1. ordered AlP₀.₅As₀.₅ (space group R3m), neutral Al-site vacancy (next to 3 As and 1 P), 28 atoms per supercell: r²SCAN (remark: doubtful: the moment doesn't fit the electron count, so bands are partly filled on this k-mesh) total magnetic moment per cell 2.869 μ_B, largest local spin magnetic moment μ_spin 0.244 μ_B
2. RbNiCl₃ (rubidium nickel trichloride) (space group P6₃/mmc), Cr incorporated on the Ni sublattice, 1/6 substitution: PBEsol total magnetic moment per cell 12 μ_B